First-principles data

formula  space group  method  remark  top zone-centre optical mode [cm^-1]
NOCl  P21/c  PET-MAD-S 1.6+D3(BJ) (machine-learned potential)  without LO-TO splitting  2073
LuSc2InN4  P4/mmm  PET-MAD-S 1.6 (machine-learned potential)  without LO-TO splitting  525
Au2In2Se3S  Pm  PET-MAD-S 1.6+D3(BJ) (machine-learned potential)  without LO-TO splitting  336
BaSrGa2  P4/mmm  DFT (PBEsol)  without LO-TO splitting  130